Calculated properties

[PW91] Mn₃W₃B₄ in Amm2, +3% strain applied along the [001] axis: net moment = 0.57 μB per atom
[PBEsol] Ni₃Pt₂Fe₃ in Pmmm, +1% biaxial strain parallel to (010): net moment = 1.40 μB per atom